Calculated properties

## ErOF (space group R-3m)
r2SCAN results
m$_h$* (ab plane): 1.9 m_e

## C$_3$H$_7$KN$_8$O$_4$ (space group P$\bar{1}$)
r²SCAN+rVV10 results
m$_h$* (8° from b): 3.5 m_e
effective hole mass along a direction 4° from the a axis: 7.8 m_e

## C$_4$H$_4$N$_2$NiO$_{10}$V$_4$ (space group Cmcm)
r²SCAN+rVV10 results
effective mass of holes in the b direction: 2.7 m_e
hole effective mass along [001]: 4.0 m_e
hole effective mass along [100]: 24 m_e

## Ba$_5$Ru$_2$O$_{10}$ (barium ruthenium oxide) (space group C222$_1$)
r2SCAN results
hole effective mass along [001]: 14 m_e
effective mass of holes in the b direction: 15 m_e
hole effective mass along [100]: 32 m_e

## B$_{14}$Ba$_4$O$_{31}$Pb$_2$Zn$_4$ (space group P1)
r2SCAN results
hole mass 14° off the (010) normal: 0.94 m_e
effective hole mass along a direction 11° from the a axis: 5.9 m_e

## F$_8$Ge$_2$V (space group P$\bar{1}$)
r²SCAN+U+rVV10 results
effective mass of holes at an angle of 17° to [110]: 0.76 m_e
effective mass of holes at an angle of 18° to [1$\bar{1}$1]: 2.4 m_e
effective mass of holes at an angle of 10° to [011]: 7.3 m_e

## C$_{12}$H$_{12}$Na$_2$O$_{14}$Rb$_2$ (space group P$\bar{1}$)
r²SCAN+rVV10 results
hole effective mass along [111]: 1.0 m_e
hole eff. mass (20° from bc-plane normal): 31 m_e

## C10H10BaO8S2 (space group C2/c)
r²SCAN+rVV10 results
effective mass of holes in the b direction: 2.1 m_e
hole effective mass m$_h$* at 2° from [001]: 38 m_e

## C5H3Ag2N2O5V (space group P-1)
r²SCAN+rVV10 results
hole eff. mass (34° from bc-plane normal): 15 m_e
effective mass of holes at an angle of 22° to [110]: 30 m_e

## La$_2$CdO$_4$ (lanthanum cadmium oxide) (space group C2/m)
r2SCAN results
effective hole mass along a direction 7° from the a axis: 2.3 m_e
effective mass of holes in the b direction: 4.3 m_e
valence-band hole effective mass at an angle of 7° to the reciprocal axis c*: 5.6 m_e

## PbYbBr$_4$ (lead ytterbium bromide) (space group P2/m)
r²SCAN+rVV10 results
effective mass of holes in the b direction: 18 m_e

## 1:2 ordered perovskite Ba$_3$CaNb$_2$O$_9$
r2SCAN results
m$_h$* (ab plane): 2.3 m_e
hole effective mass along [001]: 2.7 m_e

## RbK3ZnSb2 (space group P63/mmc, #194)
r²SCAN+rVV10 results
m$_h$* (ab plane): 10 m_e
hole effective mass along [001]: 0.87 m_e

## Cl$_2$Pb$_2$S$_2$Sn (space group C2/m)
r²SCAN+rVV10 results
hole eff. mass (7° from bc-plane normal): 0.39 m_e
effective mass of holes in the b direction: 2.4 m_e
hole effective mass m$_h$* at 7° from [001]: 2.5 m_e

## Na3CrV2S6 (space group C2/m)
r2SCAN results
effective mass of holes in the b direction: 1.2 m_e
effective hole mass along a direction 5° from the a axis: 1.5 m_e
valence-band hole effective mass at an angle of 5° to the reciprocal axis c*: 2.5 m_e

## SrAg$_2$F$_4$ (strontium silver fluoride) (space group C2/m)
r2SCAN results
effective mass of holes in the b direction: 8.7 m_e
hole effective mass along [100]: 35 m_e